Simulation summary

C13H18O3 in P21, No. 4 by r2SCAN+rVV10 → electron density-of-states effective mass 8.8 m0, effective DOS N_c (T = 300 K) 6.5e+20 per cm³, energy difference between the first and second conduction bands 0.01 eV, hole effective mass m_h* 12 m0, density of states effective mass of holes 10 m0, hole effective density of states (Nv) at 300 K 8.3e+20 per cm³
H6K2MgRu in P-3m1, No. 164 by r2SCAN → electron density-of-states effective mass 2.2 m0, effective DOS N_c (T = 300 K) 8.2e+19 per cm³, energy difference between the first and second conduction bands 0.41 eV, hole effective mass m_h* 32 m0, density of states effective mass of holes 41 m0, hole effective density of states (Nv) at 300 K 6.5e+21 per cm³
AgH4K3 in Imm2, No. 44 by r2SCAN → electron density-of-states effective mass 1.2 m0, effective DOS N_c (T = 300 K) 3.3e+19 per cm³, energy difference between the first and second conduction bands 0.95 eV, hole effective mass m_h* 3.0 m0, density of states effective mass of holes 6.3 m0, hole effective density of states (Nv) at 300 K 4e+20 per cm³
Cl6K2RuTl in P-1, No. 2 by r2SCAN+rVV10 → electron density-of-states effective mass 4.4 m0, effective DOS N_c (T = 300 K) 2.4e+20 per cm³, separation between the lowest conduction band and the next one of the same spin 0.95 eV, hole effective mass m_h* 4.9 m0, density of states effective mass of holes 5.5 m0, hole effective density of states (Nv) at 300 K 3.3e+20 per cm³